Simulation summary

Task: estimate the AM05 result for an iodine dopant on a tellurium site in B1 LaTe (1 in 16).
Answer: near-Fermi-level density of states (DOS, window half-width ≈ 0.4 eV) 0.695 states/eV per atom